Formula; System; Method; Remark; Ea,fwd [eV]
an As dangling bond (backed by two Ga and one As) near the interface of Al2O3 on As-terminated GaAs(001); 1.6 Å into the GaAs from interface 2, the lower As-terminated (001) face of GaAs against Al2O3, total charge +1, reaction: As-H + H on an anion → bare As + H2; HSE06; "one path at one site in one model; the bonds that change differ from those named; an end point may not be fully relaxed; more than one step, with one saddle converged; not checked against measurements"; 0.78
As dangling bond with one As, one Ga and one In back-bond near the Al2O3/As-terminated In0.5Ga0.5As(001) interface; 1.4 Å into the In0.5Ga0.5As from interface 2, the lower As-terminated (001) face of In0.5Ga0.5As against Al2O3, total charge 0, reaction: among the atoms of As-H + HF, a step that breaks As-H, As-H and Al-F and forms As-F and H-H; HSE06; "one path at one site in one model; a more direct path may be much lower; an end point may not be fully relaxed; more than one step, with one saddle converged; not checked against measurements"; 2.27